First-principles data

Compound  Space group  Functional  Remark  Result
TiTa5C3  #12  DFT (r2SCAN)  -  absorption cross section per particle volume (C_abs/V) for a small sphere immersed in water, 400 to 700 nm 13 μm²/μm³; absorption cross section per particle volume (C_abs/V) for a small sphere immersed in water, 700 to 1350 nm 6.6 μm²/μm³
Sr2Pd2Bi  #15  r²SCAN+rVV10  -  lightness (L*) 72; CIELAB red-green coordinate a* -1; yellowness (b*) 3; C* (CIELAB color) 3
GdNi2Hg  #51  DFT (r2SCAN)  -  electric field gradient Vzz at Gd 4.47 ×10²¹ V/m²; asymmetry parameter of the electric field gradient at Gd 0.28; absolute value of eQV_zz/h at the gadolinium nucleus 137 MHz; highest NQR transition frequency for Gd 69.6 MHz
Nb2CrMn  #123  DFT (r2SCAN)  -  Nb 4d electron count per atom (filled states) 4.3; DOS-weighted average of E − EF over occupied Nb 4d states -2.36 eV; Cr 3d electron count per atom (filled states) 5.2; DOS-weighted average of E − EF over occupied Cr 3d states -1.60 eV; Mn 3d electron count per atom (filled states) 5.9; DOS-weighted average of E − EF over occupied Mn 3d states -1.67 eV
MnAsSe4  #12  r²SCAN+rVV10  metallic, and in good metals electrons carry most of the heat  K/G 1.83; P-wave velocity VP 3.44 km s⁻¹; transverse speed of sound 1.93 km s⁻¹; average elastic wave velocity vm 2.15 km s⁻¹; Debye temp. 227 K; minimum lattice thermal conductivity 0.51 W m⁻¹ K⁻¹
Sr6Bi3P  #14  r²SCAN+rVV10  -  stiffness matrix element C46 -1.6 GPa
Zr2Se2S  #12  DFT (r2SCAN)  -  stiffness matrix element C11 138 GPa; stiffness matrix element C12 42.2 GPa; stiffness matrix element C13 50.7 GPa; stiffness matrix element C22 141 GPa; stiffness matrix element C23 58.2 GPa; stiffness matrix element C33 118 GPa
Mn2NiGe2  #26  DFT (r2SCAN)  -  D(EF) 0.51 per eV per atom